Calculated properties

At the DFT-r2SCAN level, ordered Sn0.5Ge0.5PO4 (space group C2/m) shows a m_h at 11° to [001] of 1.3 m_0, a hole eff. mass (b direction) of 3.2 m_0 and a valence-band hole effective mass at an angle of 11° to the reciprocal axis a* of 15 m_0.
At the DFT-r2SCAN level, Li2AgNp3S8 (space group R3m) shows a valence-band hole effective mass within the ab plane of 2.2 m_0 and a hole effective mass along [001] of 5.9 m_0.
According to r²SCAN+U, NiV2O6·4H2O (space group C2/c) has a valence-band hole effective mass at an angle of 6° to the reciprocal axis a* of 40 m_0.
At the DFT-r2SCAN level, VBiEu2O6 (space group Cmc21) shows a hole effective mass along [001] of 7.9 m_0, a hole eff. mass (b direction) of 19 m_0 and a hole effective mass along [100] of 19 m_0.
According to r²SCAN+U, AuNiF6 (space group C2/c) has an effective mass of holes at an angle of 4° to [10−1] of 3.6 m_0 and a hole eff. mass (b direction) of 13 m_0.
At the DFT-r2SCAN level, CsNO2 (cesium nitrite) (space group P3121) shows a valence-band hole effective mass within the ab plane of 5.8 m_0 and a hole effective mass along [001] of 4.7 m_0.
At the r²SCAN+rVV10 level, OsTlCsCl6 (space group C2) shows a hole effective mass along [100] of 1.5 m_0.
According to DFT-r2SCAN, NiSrC2 (space group Amm2) has a hole effective mass along [001] of 0.73 m_0, a hole effective mass along [100] of 3.0 m_0 and a hole eff. mass (b direction) of 4.2 m_0.
According to DFT-r2SCAN, GaZn3TlO6 (space group R3m) has a valence-band hole effective mass within the ab plane of 1.8 m_0.
At the r²SCAN+rVV10 level, SbOF3 (space group Cmcm) shows a hole effective mass along [001] of 0.84 m_0 and a hole eff. mass (b direction) of 3.9 m_0.
According to DFT-r2SCAN, CuCsC2 (space group P42/mmc) has a valence-band hole effective mass within the ab plane of 0.96 m_0 and a hole effective mass along [001] of 6.5 m_0.
According to DFT-r2SCAN, Zn2BaSi2O7 (space group Cmcm) has a hole effective mass along [001] of 1.5 m_0, a hole eff. mass (b direction) of 5.8 m_0 and a hole effective mass along [100] of 6.2 m_0.
At the DFT-r2SCAN level, TiRb2Cl2F4 (space group C2/m) shows a hole eff. mass (b direction) of 3.1 m_0 and a hole effective mass at 11 degrees from the crystallographic a direction of 22 m_0.
According to r²SCAN+U, Al4CoCa3O10 (space group Pca21) has a hole eff. mass (b direction) of 5.6 m_0 and a hole effective mass along [001] of 18 m_0.
According to DFT-r2SCAN, V2CuAgO6 (space group C2/c) has a hole eff. mass (b direction) of 9.0 m_0, a valence-band hole effective mass at an angle of 16° to the reciprocal axis a* of 11 m_0 and a m_h at 16° to [001] of 24 m_0.
At the r²SCAN+U+rVV10 level, K2VBr2Cl4 (space group I4/m) shows a valence-band hole effective mass within the ab plane of 3.8 m_0 and a hole effective mass along [001] of 2.4 m_0.
According to r²SCAN+rVV10, Cs2OSeCl4 (space group Cmcm) has a hole effective mass along [100] of 1.3 m_0 and a hole effective mass along [001] of 7.1 m_0.
According to DFT-r2SCAN, Cu2HoGdO4 (space group P-3m1) has a valence-band hole effective mass within the ab plane of 2.9 m_0 and a hole effective mass along [001] of 11 m_0.
According to r²SCAN+rVV10, Te2Br (ditellurium bromide) (space group Pnma) has a hole eff. mass (b direction) of 0.25 m_0 and a hole effective mass along [100] of 0.30 m_0.
At the r²SCAN+rVV10 level, C2H2BNF4 (space group P21) shows an effective mass of holes at an angle of 27° to [101] of 3.8 m_0, a hole eff. mass (b direction) of 7.4 m_0 and an effective mass of holes at an angle of 4° to [10−1] of 12 m_0.
At the DFT-r2SCAN level, Dy4B6O15 (space group C2/c) shows a valence-band hole effective mass at an angle of 2° to the reciprocal axis a* of 3.9 m_0, a hole eff. mass (b direction) of 6.2 m_0 and a m_h at 2° to [001] of 26 m_0.
According to r²SCAN+rVV10, Ba3As2S8 (space group R-3m) has a valence-band hole effective mass within the ab plane of 0.69 m_0 and a hole effective mass along [001] of 7.2 m_0.
According to DFT-r2SCAN, PdCaBaO3 (space group C2/m) has a hole eff. mass (b direction) of 0.57 m_0 and a hole effective mass along [001] of 40 m_0.
At the DFT-r2SCAN level, SrBiBS4 (space group P21/m) shows a hole eff. mass (b direction) of 0.55 m_0, a [101] hole mass of 1.6 m_0 and an effective mass of holes at an angle of 13° to [10−1] of 3.4 m_0.